Calculated properties

Calculations on the reaction La-O + H2O → La-OH + H-O of one molecule with one La-O bond in LaAlO<sub>3</sub> in non-crystalline form (at one 2.48 Å bond picked as typical, with the attacked La bonded to 8 O, and the leaving O to 4 La at angles of 94°, 98° and 147° to the bond, in the product) with r2SCAN+rVV10 (remark: a learned potential made the glass; other bonds change too; the attacked bond doesn't fully break) yield a Bader effective charge of the La being attacked of 2.15 e, a net atomic charge of the leaving O from Bader analysis of -1.35 e, a q<sub>Bader</sub>(O of the molecule) of -1.32 e and an AIM charge on the hydrogen atom being transferred of 0.59 e.